[transition-state theory on RPBE with r2SCAN+rVV10's prefactor] single cobalt adatom on Ta(110) whose surface layer is a quarter Pt (remark: not checked against measurements; the added element's arrangement is assumed): rate constant k_hop(25 °C) per path, easiest direction = 8.4 s⁻¹, rate constant k_hop(100 °C) per path, easiest direction = 2000 s⁻¹, rate constant k_hop(250 °C) per path, easiest direction = 1e+06 s⁻¹, rate constant k_hop(400 °C) per path, easiest direction = 3.2e+07 s⁻¹
[transition-state theory on PBEsol with r2SCAN+rVV10's prefactor] adsorbed Mn monomer on compressively strained Pt(111) (1.5%, biaxial) (remark: not checked against measurements; only a scale, as the barrier is under 3 kT): rate constant k_hop(400 °C) per path, easiest direction = 1.9e+11 s⁻¹